Simulation summary

Crystal & System & Theory & Remark & Result \\
\hline
the gas-phase dissociation NiCp(allyl) → Ni(allyl) + Cp & - & B2GP-PLYP-D3(BJ)//ωB97X-D3(BJ) & not checked against measurements & ΔE$_{diss}$(0 K) 4.33 eV \\
amorphous 5:1:6 indium-gallium-zinc oxide & O atom (bonded to 2 In and 2 Zn; 2.90 Å from the defect) at an O vacancy holding two H (charge 0; as two H on metals; the missing O was bonded to 2 In and 1 Ga; nearest metals Ga at 1.8 Å, In at 2.1 Å, Zn at 3.0 Å, In at 3.2 Å and Zn at 3.4 Å) & r2SCAN & not checked against measurements; a learned potential made the glass; includes a lasting rearrangement of the glass; with the core hole its sign may differ & O 1s XPS binding energy shift (initial-state approximation) referenced to the mean of all O sites in the defect-free film 0.07 eV; initial-state O 1s core-level shift (CLS) from the same atom's binding energy in the pristine structure -0.12 eV \\